crystal & system & functional & remark & result \\
\hline
hydroxylated (101) face of α-cristobalite SiO$_2$ with 4.9 OH nm⁻² present as single silanols & band of the bend of OH bonded to Hf and Si (one mode per cell) at the reacting site before the step O-HfCl3* + H2S → O-HfCl2(SH)* + HCl (earlier: HfCl4 binds at O-H and loses Cl as HCl), cell covering 1.6 square nanometres & r²SCAN+rVV10 & such values missed their lab check in r2SCAN+rVV10 & harmonic normal-mode frequency 1131 cm^-1; harmonic freq. (deuterated, H → D) 869 cm^-1 \\
otherwise H-covered Si(001)-2×1 & band of the rock of SiH2 bonded to two Si (one mode per cell) at the reacting site before the step Cl* + H* → HCl(g) (with one atom from each of two neighbouring top atoms that aren't dimerised (SiH-Cl and SiH-H); each site atom also has an outer H), 2.4 nm² cell & r²SCAN+rVV10 & less sure, as it couples to atoms that were held & harmonic normal-mode frequency 383 cm^-1; harmonic freq. (deuterated, H → D) 300 cm^-1 \\
monoclinic hafnium oxide & Nb incorporated on the Hf sublattice next to N at an interstitial site, charge +4, C1 symmetry, local vibrational mode: the 2nd highest of 2 & HSE06 at r²SCAN's lattice & its lab check passed, but had no case like this; may lie within the host's longitudinal optical band & mode frequency (harmonic) 946 cm^-1 \\
Ge(100)-(2×1) with coadsorbed OH and H (one pair per dimer, all OH along one edge of the dimer row) & band of the N-C stretch of CH3 bonded to N (mixed with the skeletal bend at Hf bonded to three N and O; N-C stretch of CH2 bonded to C and N; the higher in wavenumber of 2 such; 3 modes per cell) at the reacting site after the step O-H* + Hf(NEtMe)4 → O-Hf(NEtMe)3* + HNEtMe, cell covering 1.3 square nanometres & rev-vdW-DF2 & the product may have lower forms & intensity-weighted average harmonic wavenumber 1122 cm^-1 \\
H-capped, bilayer-stepped (000-1) surface of the 4H polytype of SiC & band of the umbrella of SiH3 bonded to Si (one mode per cell) at the reacting site after the step SiH2(g) + H* → SiH3* (at a surface Si atom at a step's edge; with very narrow terraces), cell covering 2.6 square nanometres & r²SCAN+rVV10 & the product may have lower forms & harmonic normal-mode frequency 889 cm^-1; harmonic freq. (deuterated, H → D) 663 cm^-1 \\
NH$_2$/NH-terminated β-Si$_3$N$_4$(0001) (6.0 NH$_2$ nm⁻², 6.0 NH nm⁻²) & band of the skeletal bend at C bonded to three C and Hf (mixed with the C-C stretch of CH3 bonded to C; skeletal bend at CH bonded to two C and Hf; the higher in wavenumber of 2 such; 4 modes per cell) at the reacting site after the step N-H* + Hf(MeCp)2Me(OMe) → N-Hf(MeCp)2(OMe)* + CH4, cell covering 1.5 square nanometres & DFT (PBEsol) & such values missed their lab check in r2SCAN+rVV10; the product may have lower forms; less sure, as it couples to atoms that were held & intensity-weighted average harmonic wavenumber 618 cm^-1 \\
hydroxylated MgO(111), with 13.1 bridging OH per nm² & gain peak (mostly the O-H stretch of weakly hydrogen-bonded OH bonded to three Mg) in the infrared difference spectrum (after less before, reacting groups only, field normal to the surface, 20 cm-1 line width) of the step O-H* + MoO2Cl2 → O-MoO2Cl* + HCl, cell covering 0.9 square nanometres & r²SCAN+rVV10 & such values missed their lab check in r2SCAN+rVV10; the product may have lower forms & harmonic normal-mode frequency 3782 cm^-1 \\
hydroxylated α-Al$_2$O$_3$(0001) with a bridging OH density of 15.3 nm⁻² & band of the Al-O stretch of OH bonded to two Al (mixed with the motion of the slab's own bonds; one mode per cell) at the reacting site after the step O-H* + SiCl4 → O-SiCl3* + HCl, cell covering 1.4 square nanometres & rev-vdW-DF2 & such values missed their lab check in r2SCAN+rVV10; the product may have lower forms; less sure, as it couples to atoms that were held & harmonic normal-mode frequency 668 cm^-1 \\
gaseous TaFCl⁺ & triplet, cation of: chlorofluorotantalum & ωB97X-D3(BJ) & - & harmonic vibrational frequency of mode 1 of 3 (ascending order) 124 cm^-1; harmonic vibrational frequency of mode 2 of 3 (ascending order) 475 cm^-1; harmonic vibrational frequency of mode 3 of 3 (ascending order) 760 cm^-1 \\